compound	space group	method	energy of formation [eV/atom]
orthorhombic PbHfF₆	Cmme, no. 67	DFT (r2SCAN)	-3.54